r2SCAN+rVV10 run on In on Se's site in free-standing monolayer 2H-MoSe2 (remark: a lower bound, as the guest's own compounds aren't counted; not checked against measurements) finished: formation energy when neutral (Mo-rich, with In from solid In) = 1.90 eV, formation energy when neutral (Se-rich, with In from solid In) = 2.93 eV
r2SCAN with half a core hole run on amorphous In-Ga mixed oxide with a molar In-to-Ga ratio of 1:1, O atom (neighbours Ga at 1.82 Å (which has 4 O), In at 2.03 Å (6 O), In at 2.16 Å (6 O)), pristine, quenched model 4, 1 eV broadening, energies calibrated against the measured ZnO peak (remark: such values missed their lab check; a learned potential made the glass) finished: onset of the O K-edge absorption (where the cross-section reaches 0.25 Mb) = 531.99 eV, centroid of the O K-edge absorption (over 528 to 548 eV) = 538.85 eV, peak energy of the O K-edge absorption (1st of 4 peaks) = 533.8 eV, peak energy of the O K-edge absorption (2nd of 4 peaks) = 537.2 eV, peak energy of the O K-edge absorption (3rd of 4 peaks) = 541.3 eV, peak energy of the O K-edge absorption (4th of 4 peaks) = 546.0 eV
transition-state theory on r2SCAN+rVV10 run on clean Pt(111), reaction Hf(NMe2)4 → C8H23HfN4* + H* (by C-H scission; Hf(NMe2)4 = tetrakis(dimethylamido)hafnium) at a full inhibitor layer of ethanol (bound by EtOH → C2H5O* + ½ H2; 4.2 per nm²), in-plane cell area 1.67 nm², pressure of the gas 10 Pa (remark: not checked against measurements; assumes that the H is carried off; from a constrained structure, not a true saddle; the reference layer relaxed to a lower form; with estimated vibrations) finished: log10 of the net rate per site in s⁻¹, ignoring competing reactions (150 °C) = 4.1, log10 of the net rate per site in s⁻¹, ignoring competing reactions (250 °C) = 3.3, log10 of the net rate per site in s⁻¹, ignoring competing reactions (350 °C) = 1.8
ωB97M-V//ωB97X-D3(BJ) run on gaseous FCN, name: cyanogen fluoride finished: vertical ionization energy = 13.41 eV, adiabatic ionization energy = 13.06 eV, adiabatic electron affinity = 0.36 eV
r²SCAN run on a-InGaZnO4 (cooled at 3 K/ps) with interstitial O, at a site where it rests at charge 0 as a peroxide ion, with O bonded to Ga at 2.06 Å, In at 2.37 Å, In at 2.44 Å, and O bonded to Ga at 1.86 Å, In at 2.44 Å (remark: a learned potential made the glass; not checked against measurements, and a related check on crystals missed; one site in one model; includes a lasting rearrangement of the glass) finished: transition level above valence band (0/-2) = 0.72 eV
RPBE run on Zr-Al compound Zr4Al3 [P6/mmm], Zr_Al-V_Al pair (remark: the same calculation in r2SCAN missed its lab check on diffusion in compounds) finished: migration barrier (in the basal plane) = 1.88 eV, activation energy of diffusion, formation plus migration (in the basal plane, stoichiometric crystal at 300 °C) = 4.43 eV, migration barrier counted from the lowest metastable state on its path (in the basal plane) = 1.16 eV
HSE06 + Boltzmann transport with a constant mean free path run on Re-Al compound ReAl12 [Im-3], r2SCAN-optimized geometry (remark: the same calculation in r2SCAN missed its lab check) finished: ordinary weak-field Hall coefficient at 295 K (negative if electron-like) = 9.69 ×10⁻¹⁰ m³/C
HSE06 on r2SCAN geometries run on amorphous In-Ga mixed oxide with a molar In-to-Ga ratio of 1:5, H atom (nearest O at 0.994 and 2.52 Å; its O has Ga at 1.86 Å (which has 5 O), In at 2.14 Å (5 O)) at interstitial H (charge 0; as a hydroxyl; nearest metals Ga at 2.1 Å, Ga at 2.4 Å, In at 2.7 Å, Ga at 2.7 Å and Ga at 3.3 Å) (remark: a learned potential made the glass; this form is never the stable one in HSE06) finished: net s spin on the atom (in its PAW sphere) = -0.002 electrons